Simulation summary

Formula & Symmetry & Case & Theory & Result \\
\hline
rock-salt MgS & Fm-3m & at 15 GPa & LDA & theoretical bandgap energy 2.87 eV \\
L12 trinickel silicide & - & -2.4% uniaxial strain parallel to [110] & PBEsol & average v$_{F}$ 1.731 10⁵ m/s; direction-averaged Drude plasma frequency 1.843 eV; mean ρ$_{0}$ × λ over crystal directions 25.23 10⁻¹⁶ Ω m²; energy relative to the unstrained structure 6.636 meV/atom; uniaxial tensile stress (negative in compression) -8.943 GPa \\